r2SCAN+SOC gives the (110) surface of Ta3Mo2 (space group I4/mmm) (4.5 Å film) (remark: doubtful) an electronic density of states near the Fermi level (within about 0.2 eV) of 0.992 states/eV per atom. DFT (r2SCAN) predicts that a film, in (001) orientation, of Sn2RuY (roughly 11 angstroms thick, using the ordered phase's crystallographic axes, outermost tin atoms replaced by gallium) has an electronic density of states near the Fermi level (within about 0.2 eV) of 0.596 states/eV per atom. DFT (r2SCAN) gives the (0 0 1) surface of Pd2PtZr (space group Cmcm, No. 63) (4.6 Å thick) an electronic density of states near the Fermi level (within about 0.2 eV) of 0.610 states/eV per atom. TM predicts that Sn2ZnAg6 (space group Immm, No. 71) has an electronic density of states near the Fermi level (within about 0.2 eV) of 0.327 states/eV per atom. DFT (r2SCAN) predicts that the (1 1 0) surface of Cu2PdPt (space group Fm-3m, No. 225) (8.4 Å thick) (remark: doubtful) has an electronic density of states near the Fermi level (within about 0.2 eV) of 1.354 states/eV per atom. DFT (r2SCAN) gives Pd3AgTe (space group P21/m) an electronic density of states near the Fermi level (within about 0.2 eV) of 0.352 states/eV per atom. DFT (PBEsol) predicts that a film, in (110) orientation, of Pd4Nb5As4 (around 7 Å in thickness) has an electronic density of states near the Fermi level (within about 0.2 eV) of 0.459 states/eV per atom. MS1 gives the (10-10) surface of GaAuPd2Sc4 (space group R-3m, No. 166) (4.0 Å thick) an electronic density of states near the Fermi level (within about 0.2 eV) of 0.947 states/eV per atom. DFT (r2SCAN) gives the (0 1 0) surface of CrWO4 (space group Cmmm, No. 65) (10.0 Å thick) (remark: not the ground state) an electronic density of states near the Fermi level (within about 0.2 eV) of 0.318 states/eV per atom, a spin polarization near EF of 44.26 % and a largest on-site spin moment of 2.655 μB. DFT (r2SCAN) predicts that the (100) surface of CaRh2Ge2 (space group I4/mmm) (4.1 Å film) has an electronic density of states near the Fermi level (within about 0.2 eV) of 0.628 states/eV per atom. DFT (PBEsol) predicts that Co3Fe2 (space group R-3m, No. 166) (remark: not the ground state) has an electronic density of states near the Fermi level (within about 0.2 eV) of 1.322 states/eV per atom, a spin polarization near EF of -10.80 % and a largest on-site spin moment of 1.887 μB. TASK gives the (1 1 0) surface of Mn2CrSi (space group P4/mmm, No. 123) (7.9 Å thick) (remark: doubtful) an electronic density of states near the Fermi level (within about 0.2 eV) of 0.637 states/eV per atom, a spin polarization near EF of -4.16 % and a largest on-site spin moment of 3.615 μB. HSE12 predicts that a film, in (010) orientation, of Pd2Nb (t ≈ 10 Å, outermost Pd atoms replaced with Ni) has an electronic density of states near the Fermi level (within about 0.2 eV) of 0.468 states/eV per atom. DFT (r2SCAN) gives the (0 1 0) surface of SnZnSc (space group Pnma, No. 62) (6.4 Å thick) an electronic density of states near the Fermi level (within about 0.2 eV) of 0.610 states/eV per atom. DFT (r2SCAN) gives the (0001) surface of ScPd2In2 (space group P-3m1) (5.5 Å film) (remark: doubtful) an electronic density of states near the Fermi level (within about 0.2 eV) of 0.498 states/eV per atom. DFT (r2SCAN) gives the (1 0 0) surface of NiYGe2 (space group Cmcm, No. 63) (8.1 Å thick) an electronic density of states near the Fermi level (within about 0.2 eV) of 0.510 states/eV per atom.